compound  symmetry  system  method  result
Ti5VGa6  Immm, no. 71  neutral Ga vacancy (Vac_Ga) (next to 4 Ga, 6 Ti and 2 V), supercell of 36 atoms  DFT-PBEsol  density of states within about 0.4 eV of the Fermi level 0.746 states/eV per atom
ThPbI2Br4  Cc, no. 9  -  DFT-PBEsol  mean electronic relative permittivity 4.829; long-wavelength refractive index (mean over directions) 2.197